Simulation summary

[ωB97M-V/SMD//B3LYP-D4] first intermediate in the aqueous cleavage of the Si-O bond of SiH(OH)2-OSiH3 (a cluster model of hydrogen silsesquioxane) by HF, 3 further explicit waters, etchant at 1 mol/L, associative path; at this point: adduct: Si-O Wiberg bond order (bond to the leaving group) = 0.50, intrinsic atomic orbital charge on the central Si = 1.68 e, intrinsic atomic orbital charge on the leaving O = -0.99 e, Si-F Wiberg bond order (new bond) = 0.47
[ωB97M-V/SMD//B3LYP-D4] first transition state in the aqueous cleavage of the Si-O bond of SiH(OH)2-OSiH3 (a cluster model of hydrogen silsesquioxane) by HF, 3 further explicit waters, etchant at 1 mol/L, associative path; at this point: Si-F forms and H transfer: Si-O Wiberg bond order (bond to the leaving group) = 0.64, intrinsic atomic orbital charge on the central Si = 1.66 e, intrinsic atomic orbital charge on the leaving O = -1.04 e, Si-F Wiberg bond order (forming bond) = 0.21
[ωB97M-V/SMD//B3LYP-D4] first transition state in the aqueous cleavage of the Si-O bond of SiF3-OB(OH)3⁻ (a cluster model of borosilicate glass) by acid hydrolysis with H3O⁺, 3 further explicit waters, etchant at 1 mol/L, associative path; at this point: Si-O forms: Si-O Wiberg bond order (bond to the leaving group) = 0.83, intrinsic atomic orbital charge on the central Si = 2.07 e, intrinsic atomic orbital charge on the leaving O = -0.90 e, Si-O Wiberg bond order (forming bond) = 0.16
[ωB97M-V/SMD//B3LYP-D4] the first transition state in the aqueous cleavage of the Si-O bond of Si(CH3)3-OSiH3 (a cluster model of a low-k organosilicate) by HO2⁻ (keeping its O-O bond), 3 further explicit waters, etchant at 1 mol/L, associative path; at this point: Si-O forms: Si-O Wiberg bond order (bond to the leaving group) = 0.56, intrinsic atomic orbital charge on the central Si = 1.52 e, intrinsic atomic orbital charge on the leaving O = -1.04 e, Si-O Wiberg bond order (forming bond) = 0.23
[ωB97M-V/SMD//B3LYP-D4] fourth transition state in the aqueous cleavage of the Si-O bond of Si(OSiH3)(OH)2-OSiH3 (a cluster model of SiO2) by HF with H3O⁺, 3 further explicit waters, etchant at 1 mol/L, its parts already together, associative path; at this point: Si-O breaks: Si-O Wiberg bond order (bond to the leaving group) = 0.23, intrinsic atomic orbital charge on the central Si = 1.95 e, intrinsic atomic orbital charge on the leaving O = -0.86 e
[ωB97M-V/SMD//B3LYP-D4] the third transition state in the aqueous cleavage of the Si-O bond of Si(OH)2F-OSi(OH)3 (a cluster model of SiO2) by H3PO4 with H3O⁺, 3 further explicit waters, etchant at 1 mol/L, its parts already together, associative path; at this point: Si-O breaks: Si-O Wiberg bond order (bond to the leaving group) = 0.20, intrinsic atomic orbital charge on the central Si = 1.97 e, intrinsic atomic orbital charge on the leaving O = -0.87 e
[ωB97M-V/SMD//B3LYP-D4] first transition state in the aqueous cleavage of the Si-O bond of Si(OPO(OH)2)(OSiH3)2-OSiH3 (a cluster model of SiO2) by HF, 3 further explicit waters, etchant at 1 mol/L, associative path; at this point: Si-F forms and H transfer: Si-O Wiberg bond order (bond to the leaving group) = 0.61, intrinsic atomic orbital charge on the central Si = 1.90 e, intrinsic atomic orbital charge on the leaving O = -1.01 e, Si-F Wiberg bond order (forming bond) = 0.25
[ωB97M-V/SMD//B3LYP-D4] first transition state in the aqueous cleavage of the Si-O bond of Si(OH)2-O in the ring Si(OH)2O(SiH2O) (a cluster model of strained SiO2) by HF2⁻, 3 further explicit waters, etchant at 1 mol/L, associative path; at this point: Si-F forms and H transfer: Si-O Wiberg bond order (bond to the leaving group) = 0.60, intrinsic atomic orbital charge on the central Si = 1.90 e, intrinsic atomic orbital charge on the leaving O = -1.06 e, Si-F Wiberg bond order (forming bond) = 0.15
[ωB97M-V/SMD//B3LYP-D4] the second transition state in the aqueous cleavage of the Si-O bond of Si(OH)2F-OSiH3 (a cluster model of SiO2) by water (helped by H3PO4), 3 further explicit waters, etchant at 1 mol/L, associative path; at this point: H transfer: Si-O Wiberg bond order (bond to the leaving group) = 0.52, intrinsic atomic orbital charge on the central Si = 1.93 e, intrinsic atomic orbital charge on the leaving O = -1.00 e
[ωB97M-V/SMD//B3LYP-D4] second transition state in the aqueous cleavage of the Si-O bond of Si(OSiH3)2(SiH3)-OSiH3 (a cluster model of silicon's native oxide) by HF, 3 further explicit waters, etchant at 1 mol/L, associative path; at this point: Si-O breaks and H transfer: Si-O Wiberg bond order (bond to the leaving group) = 0.41, intrinsic atomic orbital charge on the central Si = 1.52 e, intrinsic atomic orbital charge on the leaving O = -0.94 e
[ωB97M-V/SMD//B3LYP-D4] second transition state for Si–O bond breaking in aqueous SiO2 etching by H2O with the aid of H3PO4 (cluster model SiF3-OSiH3), 3 further explicit waters, etchant at 1 mol/L, associative path; at this point: H transfer: Si-O Wiberg bond order (bond to the leaving group) = 0.66, intrinsic atomic orbital charge on the central Si = 2.02 e, intrinsic atomic orbital charge on the leaving O = -1.00 e
[ωB97M-V/SMD//B3LYP-D4] second TS of F⁻-induced Si–O bond scission in aqueous Si(OH)F2-OSiH3 (a molecular model of SiO2), no further explicit waters, etchant at 1 mol/L, associative path; at this point: Si-O breaks and H transfer: Si-O Wiberg bond order (bond to the leaving group) = 0.13, intrinsic atomic orbital charge on the central Si = 2.09 e, intrinsic atomic orbital charge on the leaving O = -1.12 e
[ωB97M-V/SMD//B3LYP-D4] first intermediate in the aqueous cleavage of the Si-O bond of Si(OSiH3)(OH)2-OSiH3 (a cluster model of SiO2) by water (helped by HF), 3 further explicit waters, etchant at 1 mol/L, associative path; at this point: adduct: Si-O Wiberg bond order (bond to the leaving group) = 0.59, intrinsic atomic orbital charge on the central Si = 1.88 e, intrinsic atomic orbital charge on the leaving O = -1.03 e
[ωB97M-V/SMD//B3LYP-D4] the first transition state in the aqueous cleavage of the Si-O bond of Si(OSiH3)2Cl-OSiH3 (a cluster model of SiO2) by OH⁻, 3 further explicit waters, etchant at 1 mol/L, associative path; at this point: Si-O forms and H transfer: Si-O Wiberg bond order (bond to the leaving group) = 0.66, intrinsic atomic orbital charge on the central Si = 1.73 e, intrinsic atomic orbital charge on the leaving O = -1.02 e, Si-O Wiberg bond order (forming bond) = 0.19
[ωB97M-V/SMD//B3LYP-D4] second transition state in the aqueous cleavage of the Si-O bond of SiF-O at a corner of the cage Si4O6, whose other corners bear H (a cluster model of SiO2) by H3PO4, 3 further explicit waters, etchant at 1 mol/L, associative path; at this point: Si-O forms: Si-O Wiberg bond order (bond to the leaving group) = 0.62, intrinsic atomic orbital charge on the central Si = 1.90 e, intrinsic atomic orbital charge on the leaving O = -1.00 e, Si-O Wiberg bond order (forming bond) = 0.04
[ωB97M-V/SMD//B3LYP-D4] second intermediate in the aqueous cleavage of the Si-O bond of Si(OSiH3)2(CH3)-OSiH3 (a cluster model of a low-k organosilicate) by water, 3 further explicit waters, in pure water, associative path; at this point: adduct: Si-O Wiberg bond order (bond to the leaving group) = 0.53, intrinsic atomic orbital charge on the central Si = 1.78 e, intrinsic atomic orbital charge on the leaving O = -1.01 e
[ωB97M-V/SMD//B3LYP-D4] first transition state in the aqueous cleavage of the Si-O bond of Si(OSiH3)2(CH3)-OSiH3 (a cluster model of a low-k organosilicate) by NH3, 3 further explicit waters, etchant at 1 mol/L, associative path; at this point: Si-N forms: Si-O Wiberg bond order (bond to the leaving group) = 0.61, intrinsic atomic orbital charge on the central Si = 1.77 e, intrinsic atomic orbital charge on the leaving O = -1.00 e, Si-N Wiberg bond order (forming bond) = 0.18
[ωB97M-V/SMD//B3LYP-D4] first transition state in the aqueous cleavage of the Si-O bond of Si(OH)2F-OSiH3 (a cluster model of SiO2) by water (helped by ethylenediamine), 3 further explicit waters, etchant at 1 mol/L, associative path; at this point: Si-O forms and 2 H transfers: Si-O Wiberg bond order (bond to the leaving group) = 0.67, intrinsic atomic orbital charge on the central Si = 1.91 e, intrinsic atomic orbital charge on the leaving O = -1.02 e, Si-O Wiberg bond order (forming bond) = 0.32
[ωB97M-V/SMD//B3LYP-D4] second transition state in the aqueous cleavage of the Si-O bond of Si(OH)3-OH by HF, 1 further explicit water, etchant at 1 mol/L, associative path; at this point: Si-O breaks: Si-O Wiberg bond order (bond to the leaving group) = 0.23, intrinsic atomic orbital charge on the central Si = 1.96 e, intrinsic atomic orbital charge on the leaving O = -0.74 e
[ωB97M-V/SMD//B3LYP-D4] second transition state in the aqueous cleavage of the Si-O bond of Si(OH)-O at a bridgehead of the cage Si(OSiH2O)3SiH (a cluster model of SiO2) by HF with H3O⁺, 3 further explicit waters, etchant at 1 mol/L, its parts already together, associative path; at this point: Si-O breaks and H transfer: Si-O Wiberg bond order (bond to the leaving group) = 0.41, intrinsic atomic orbital charge on the central Si = 1.91 e, intrinsic atomic orbital charge on the leaving O = -0.93 e
[ωB97M-V/SMD//B3LYP-D4] second transition state in the aqueous cleavage of the Si-O bond of Si(OSiH3)(OH)2-OSiH3 (a cluster model of SiO2) by OH⁻ with N(CH3)4⁺, 3 further explicit waters, etchant at 1 mol/L, its parts already together, associative path; at this point: Si-O breaks: Si-O Wiberg bond order (bond to the leaving group) = 0.23, intrinsic atomic orbital charge on the central Si = 1.88 e, intrinsic atomic orbital charge on the leaving O = -1.02 e
[ωB97M-V/SMD//B3LYP-D4] the third transition state in the aqueous cleavage of the Si-O bond of Si(OH)2F-OSi(OH)3 (a cluster model of SiO2) by NH2OH (by its O), 3 further explicit waters, etchant at 1 mol/L, associative path; at this point: Si-O breaks: Si-O Wiberg bond order (bond to the leaving group) = 0.22, intrinsic atomic orbital charge on the central Si = 1.95 e, intrinsic atomic orbital charge on the leaving O = -0.88 e
[ωB97M-V/SMD//B3LYP-D4] fourth transition state in the aqueous cleavage of the Si-O bond of SiF3-OSi(CH3)3 (a cluster model of a silylated oxide or low-k film) by water, 3 further explicit waters, in pure water, associative path; at this point: Si-O breaks: Si-O Wiberg bond order (bond to the leaving group) = 0.24, intrinsic atomic orbital charge on the central Si = 2.05 e, intrinsic atomic orbital charge on the leaving O = -0.83 e
[ωB97M-V/SMD//B3LYP-D4] first intermediate in the aqueous cleavage of the Si-O bond of SiF3-OSi(NH2)3 (a cluster model of silicon oxynitride) by F⁻, 3 further explicit waters, etchant at 1 mol/L, associative path; at this point: adduct: Si-O Wiberg bond order (bond to the leaving group) = 0.71, intrinsic atomic orbital charge on the central Si = 2.04 e, intrinsic atomic orbital charge on the leaving O = -1.02 e
[ωB97M-V/SMD//B3LYP-D4] second transition state in the aqueous cleavage of the Si-O bond of Si(SiH3)3-OH (a cluster model of silicon) by HF2⁻, 3 further explicit waters, etchant at 1 mol/L, associative path; at this point: Si-O breaks and H transfer: Si-O Wiberg bond order (bond to the leaving group) = 0.36, intrinsic atomic orbital charge on the central Si = 0.54 e, intrinsic atomic orbital charge on the leaving O = -0.78 e
[ωB97M-V/SMD//B3LYP-D4] the third intermediate in the aqueous cleavage of the Si-O bond of SiF2-O in the ring SiF2O(SiH2O)4 (a cluster model of SiO2) by water, 3 further explicit waters, in pure water, associative path; at this point: adduct: Si-O Wiberg bond order (bond to the leaving group) = 0.40, intrinsic atomic orbital charge on the central Si = 1.98 e, intrinsic atomic orbital charge on the leaving O = -0.86 e
[ωB97M-V/SMD//B3LYP-D4] first transition state in the aqueous cleavage of the Si-O bond of Si(OSi(OH)3)2F-OSi(OH)3 (a cluster model of SiO2) by OH⁻, 3 further explicit waters, etchant at 1 mol/L, associative path; at this point: Si-O forms and H transfer: Si-O Wiberg bond order (bond to the leaving group) = 0.67, intrinsic atomic orbital charge on the central Si = 1.94 e, intrinsic atomic orbital charge on the leaving O = -1.03 e, Si-O Wiberg bond order (forming bond) = 0.43
[ωB97M-V/SMD//B3LYP-D4] the first transition state in the aqueous cleavage of the Si-O bond of Si(NH2)(OH)2-OSiH3 (a cluster model of silicon oxynitride) by water (helped by H3PO4), 3 further explicit waters, etchant at 1 mol/L, associative path; at this point: Si-O forms: Si-O Wiberg bond order (bond to the leaving group) = 0.73, intrinsic atomic orbital charge on the central Si = 1.88 e, intrinsic atomic orbital charge on the leaving O = -1.01 e, Si-O Wiberg bond order (forming bond) = 0.21
[ωB97M-V/SMD//B3LYP-D4] first transition state in the aqueous cleavage of the Si-O bond of Si(OH)3-OH by H3PO4 with H3O⁺, 3 further explicit waters, etchant at 1 mol/L, its parts already together, associative path; at this point: Si-O forms: Si-O Wiberg bond order (bond to the leaving group) = 0.54, intrinsic atomic orbital charge on the central Si = 1.93 e, intrinsic atomic orbital charge on the leaving O = -0.73 e, Si-O Wiberg bond order (forming bond) = 0.21
[ωB97M-V/SMD//B3LYP-D4] second transition state in the aqueous cleavage of the Si-O bond of C6H18O3Si3 (SMILES C[Si]1(C)O[Si](C)(C)[O:2][Si:1](C)(C)O1, between its mapped atoms) by acid hydrolysis with H3O⁺, 3 further explicit waters, etchant at 1 mol/L, associative path; at this point: Si-O breaks and H transfer: Si-O Wiberg bond order (bond to the leaving group) = 0.21, intrinsic atomic orbital charge on the central Si = 1.65 e, intrinsic atomic orbital charge on the leaving O = -0.86 e
[ωB97M-V/SMD//B3LYP-D4] the second intermediate in the aqueous cleavage of the Si-O bond of SiF3-OH by H3PO4, 3 further explicit waters, etchant at 1 mol/L, associative path; at this point: adduct: Si-O Wiberg bond order (bond to the leaving group) = 0.58, intrinsic atomic orbital charge on the central Si = 1.97 e, intrinsic atomic orbital charge on the leaving O = -0.87 e
[ωB97M-V/SMD//B3LYP-D4] the intermediate in the aqueous cleavage of the Si-O bond of Si(OH)3-OSi(OH)3 (a cluster model of SiO2) by water, 4 further explicit waters, in pure water, associative path; at this point: adduct: Si-O Wiberg bond order (bond to the leaving group) = 0.48, intrinsic atomic orbital charge on the central Si = 1.87 e, intrinsic atomic orbital charge on the leaving O = -1.02 e